crystal	space group	system	method	remark	result
amorphous SiO2 with 1.4 free OH per nm²	-	reaction Si(CH3COO)3* + CH3COOH(g) → Si(CH3COO)4* + H* (on O) at a top Si atom (originally bonded to 4 O), 1.45 nm² cell	RPBE//r2SCAN+rVV10	not checked against measurements; a state may be metastable; another Si also takes a fifth neighbour, which the equation doesn't show; one patch of a glass that a learned potential made; the site is in a strained three-membered ring; the surface is metastable, as it has a lower form	reaction energy for uptake of the ligand -0.19 eV
clean (0001) face of Al2O3 in the alpha phase	-	Cl atom (in BCl2; bonded to B) of the adsorbed product of the step BCl3 → BCl2* + Cl*, adsorbed at a surface density of 0.73 × 10¹⁴ per cm²	HSE06 ΔSCF on r2SCAN+rVV10 geometries	its lab check passed, but had no case like this; the product may have lower forms	BE(Cl 2p3/2) relative to E_vac of the surface prior to adsorption (single-line experimental calibration) 206.79 eV
clean Ru(0001)	-	band of the antisymmetric deformation of CH3 bonded to Si (mixed with the antisymmetric deformation of CH3 bonded to Ru and Si; 2 modes per cell) at the reacting site before the step SiMe3* → SiMe2* + Me* (earlier: SiMe3(NMe2) dissociates at its bond to NMe2), in-plane cell area of 1.0 nm²	DFT (PBEsol)	not checked against measurements	IR intensity per cell with the field normal to the surface 0.0 km/mol
single N atom inserted into amorphous Ti35Si22N43	-	not ZPE-corrected, mean across cells	RPBE on rescaled r2SCAN geometries	not checked against measurements; a most stable site has a host atom moved to another place, and a lower one may have been missed; exchange with the host's own atoms wasn't searched, and may be easier; for H in metallic glasses such barriers are mostly above the measured ones; a learned potential made the glass	activation energy for diffusion Qd 2.25 eV
acidic Ti–O hydrolysis (cluster: Ti(OH)3-OTi(OH)3, model for: TiO2, etchant: aq. H3O⁺)	-	1 extra explicit H2O, 1 M etchant, hydrolysis	ωB97M-V/C-PCM//B3LYP-D4	this method missed its lab check; includes the metal's uptake of water; the metal may hold too few waters; with so few waters the separated reactants lie too high, so the etchant seems too reactive; forms with a further bridge, which can be much lower, were left out	complexation free energy at 25 °C (reactant complex minus separated reactants) -40.7 kJ mol⁻¹; transition-state Gibbs energy with respect to the separated reactants (Ti–O scission, 25 °C) 22.9 kJ mol⁻¹; Gibbs free energy of the product complex relative to the separated reactants at 25 °C 27.5 kJ mol⁻¹
NO on Se's site in free-standing monolayer InSe	-	-	HSE06 hybrid DFT	-	maximum stable charge state 1 e; smallest stable q (signed) -1 e
second transition state in the aqueous cleavage of the Si-Sb bond of SiH2(OH)-SbH2 (a cluster model of antimony-doped silicon) by water (helped by H3PO4)	-	3 further explicit waters, etchant at 1 mol/L, direct path with no adduct; at this point: H transfer	ωB97M-V/SMD//B3LYP-D4	-	IAO-derived charge of the silicon center 1.37 e; IAO charge on the leaving Sb -0.26 e
gas-phase oxidative insertion of Ir(Me-amd)(CO)2 into SiH2Cl2 to form IrH(Me-amd)(SiHCl2)(CO)2	-	Me-amd: N,N'-dimethylacetamidinate	ωB97M-V//ωB97X-D3(BJ)	this method missed its lab check on activation energies	enthalpic barrier at 298 K from infinitely separated reactants along the singlet reaction path 25.2 kJ mol⁻¹
a-As2Se3	-	one Ar atom	rev-vdW-DF2 on r2SCAN+rVV10 geometries	not checked against measurements; a learned potential made the glass	solution energy at the most stable site (relative to the free gas, negative if bound, median of 5 cells) -0.03 eV
N5Ta4	#87	niobium impurity atoms dissolved, chemical potentials bounded by the elemental phases or spontaneous vacancy formation, competing compounds not considered	optB86b-vdW on r2SCAN geometries	not checked against measurements	activation energy for interstitial diffusion at equilibrium under Ta-rich conditions, referenced to the most stable site 5.55 eV; activation energy for interstitial diffusion at equilibrium under N-rich conditions, referenced to the most stable site 8.10 eV
Si-Si scission by OH⁻(aq) (Si model cluster: Si(SiH3)F2-SiH3)	-	associative pathway, 6 additional explicit waters, etchant concentration 1 mol/L	ωB97M-V/SMD//B3LYP-D4	this method missed its lab check; the vibrations don't confirm a saddle	Eel(TS2, Si–Si breaking) − Eel(separated reactants) -78.2 kJ mol⁻¹
gallium arsenide	-	beryllium substitutional on gallium next to lithium at an interstitial site, charge 0, atom: Be with 4 As at 2.24 to 2.35 Å and 1 Li at 2.41 Å, part of the defect	r2SCAN meta-GGA	-	ground-state Bader charge of Be 1.52 e
cobalt aluminide	#221	bromine at an interstitial site, HBr and H2 partial pressures of 1 bar each, compound formation neglected	r2SCAN+rVV10 on rescaled r2SCAN geometries	not checked against measurements; run without spin, though r2SCAN would give the crystal moments; the small cell strains the interstitial, raising its energy	log10 of the equilibrium concentration of dissolved Br in atoms per host atom at 100 °C -153.1; log10 of the equilibrium concentration of dissolved Br in atoms per host atom at 400 °C -87.1; log10 of the equilibrium concentration of dissolved Br in atoms per host atom at 800 °C -56.4
HF2⁻-mediated Si-Si bond rupture of Si(NH2)3-SiH3 in aqueous solution, a cluster model of SRN (silicon-rich nitride)	-	associative pathway, 3 additional explicit waters, etchant concentration 1 mol/L	ωB97M-V/C-PCM//B3LYP-D4	this method missed its lab check; the change with temperature is unreliable; probably overstates the barrier, as another protonated group would leave first; a lower path may exist	log10 of the Eyring rate constant per bond (s⁻¹) at 80 °C and 1 M etchant 3.1
gas-phase reaction MoO2(CH3O)Cl + CH3OH → MoO2(CH3O)2 + HCl	-	-	transition-state theory with Eckart tunneling on ωB97M-V//ωB97X-D3(BJ)	this method missed its lab check on rates	decadic logarithm of the reaction rate constant in cm³ per molecule per second at 100 °C in the high-pressure limit -18.6; decadic logarithm of the reaction rate constant in cm³ per molecule per second at 200 °C in the high-pressure limit -17.8; decadic logarithm of the reaction rate constant in cm³ per molecule per second at 300 °C in the high-pressure limit -17.2; decadic logarithm of the reaction rate constant in cm³ per molecule per second at 400 °C in the high-pressure limit -16.8
4H-silicon carbide	#186	magnesium substitutional on silicon next to a magnesium substitutional on silicon, one Si(h) and one Si(k) site, total magnetic moment 2 μB in charge state 0 and 3 μB in charge state -1, metastable configuration for charge -1	HSE06 hybrid DFT	the spin is unsure; may be a broken-symmetry spin state; such values missed their lab check	0 K emission peak width (FWHM) for capture of a CBM electron by the 0 charge state 0.35 eV; emission linewidth at 0 K for hole capture by the -1 charge state 0.34 eV
the reaction Al(N(CH3)2)2(Cp)* → Al(N(CH3)2)2* + (Cp)* on Al/Ir-terminated IrAl(110)	-	-	rev-vdW-DF2	this method missed its lab check; an adsorbate's ring lies on the surface, and has nearly left its metal; the barrier may be too low, as DFT didn't follow the whole path	energy barrier for the surface reaction from the adsorbed initial state 0.51 eV
ZrB2	P6/mmm	dissolved Pt, rich limits set by the pure elements or spontaneous vacancies, ignoring other compounds	RPBE on r2SCAN geometries	the same calculation in r2SCAN missed its lab check; may not be converged with the cell's size; this route is in doubt	equilibrium activation energy Q for diffusion via Zr vacancies in the Zr-rich limit, measured from its lowest-energy site 12.13 eV; equilibrium activation energy for diffusion by the Zr vacancy mechanism, relative to its most stable site (B-rich limit) 5.94 eV
rutile titanium dioxide	-	ruthenium substitutional on titanium, charge +1, spin 3/2, about D2h symmetry, nucleus: O with 3 Ti at 1.94 to 1.99 Å, 4.57 Å from the atom with the most spin, mean of 8 alike	DD-PBE0 on HSE06 geometries	the sign means little, as η is near 1	¹⁷O NQCC 1.30 MHz
the reaction Al(C2H5)Br2* → AlBr2* + C2H5* on Al-terminated D023-ZrAl3(110)	-	-	RPBE//rev-vdW-DF2	this method puts whole depositions too far uphill	ΔE_rxn (species adsorbed separately) 0.11 eV
monoclinic zirconium dioxide	-	palladium substitutional on zirconium, charge +2, spin 1, about C1 symmetry, nucleus: Zr with 7 O at 2.03 to 2.33 Å, 2.33 Å from the atom with the most spin	r2SCAN on HSE06 geometries	a lower, rearranged state exists	net spin within the atom's Voronoi cell -0.022 electrons
amorphous 3:2:1 indium-gallium-zinc oxide	-	Ga atom (bonded to 4 O at 1.81 to 1.87 Å) (the lower in coupling of 2 such), quenched, defect-free, sample ID 5	r2SCAN with semicore states	such values missed their lab check; a learned potential made the glass	C_Q(⁷¹Ga) 7.7 MHz
platinum dialuminide	#225	free-standing (110) nanofilm (thickness 1.46 nm), number of atomic layers N = 7	r2SCAN meta-GGA	-	DOS at EF 0.400 states/(eV atom)
an extra Zn atom in amorphous HfO2	-	charge +2, mean over cells	r2SCAN+rVV10 on r2SCAN geometries	not checked against measurements; a learned potential made the glass	migration barrier over 10 Å from the lowest-energy site 2.56 eV
(-111) surface of monoclinic HfO2, originally clean, then F-substituted (O replaced by 2 F, 3.1 per nm²)	-	recoil ejection of HfF from the surface, kick along the outward surface normal applied to HfF as a unit, bridging ligands included, 4 Hf-O, 2 Hf-F and 1 F-Hf surface bonds, Hf 1.78 Å beneath the topmost atom, 1.31 nm² supercell, T = 0 K	r2SCAN meta-GGA	not checked against measurements	frozen-fragment dissociation energy for loss of neutral HfF 21.93 eV
rhombohedral BTO	#160	bismuth substitutional on barium	HSE06 hybrid DFT	a further charge may be stable	most positive stable charge state 1 e; lowest value of q among the stable charge states 0.00 e
bare C-type (bixbyite) In2O3(111)	-	etch step SF4(g) → F (on 2 In) + SF3 (on 1 O) (SF4 breaking its S-F bond), simulation cell of 1.78 nm²	r2SCAN+rVV10	-	computed E_gap (thin slab, incl. surface states, before reaction) 1.39 eV; computed electronic band gap of the product-adsorbed thin slab, with surface states included 1.42 eV
magnesium oxide	-	fluorine substitutional on oxygen next to a titanium substitutional on magnesium, charge +1, spin 1, about C4v symmetry, nucleus: F with 5 Mg at 2.10 to 2.22 Å and 1 Ti at 2.24 Å, part of the defect, 2.24 Å from the atom with the most spin	DD-PBE0 on HSE06 geometries	-	isotropic ¹⁹F hyperfine coupling constant 2.71 MHz; anisotropic ¹⁹F hyperfine constant b (A∥ = a + 2b) -8.82 MHz; net spin within the atom's Voronoi cell 0.052 electrons
gaseous Zr(vinyl)(NMe2)3	-	name: tris(dimethylamido)(vinyl)zirconium	binary-encounter-Bethe (BEB) theory on G0W0 levels//ωB97X-D3(BJ)	not checked against measurements	total electron-impact ionization cross section Q_ion(70 eV) 37.5 Å²; total electron-impact ionization cross section Q_ion(100 eV) 36.3 Å²; total electron-impact ionization cross section Q_ion(200 eV) 28.5 Å²; total electron-impact ionization cross section Q_ion(500 eV) 16.6 Å²; total electron-impact ionization cross section Q_ion(1000 eV) 10.0 Å²
Si–H bond-breaking reaction of silicon with HF in aqueous media (cluster model: SiH(SiH3)2–H)	-	associative pathway, 2 additional explicit waters, etchant concentration 1 mol/L	r2SCAN-D4/SMD//B3LYP-D4	this method missed its lab check; the change with temperature is unreliable	log10 of the Eyring rate constant per bond (s⁻¹) at 80 °C and 1 M etchant -4.9
monoclinic Hf0.5Zr0.5O2, space group P21/c, with Mg on 6.25% and Ta on 12.5% of cation sites	-	zero external stress, random alloy modelled by one Hf13Zr13Ta4Mg2O64 SQS	r2SCAN+rVV10	-	lattice parameter β of the monoclinic cell 99.2 degrees; cell volume per cation 34.11 Å³
amorphous Si3N4 surface with F and NH densities of 4.3 and 4.3 nm⁻², respectively	-	C atom (bonded to 2 H, O and C) of intact adsorbed EtOH, adsorbed at a surface density of 0.86 × 10¹⁴ per cm²	HSE06 ΔSCF on r2SCAN+rVV10 geometries	not checked against measurements; one small patch, and a learned potential made the glass; the surface is metastable, as it has a lower form	core-level C 1s binding-energy shift relative to C bonded to 2 H, O and C in gaseous EtOH -0.10 eV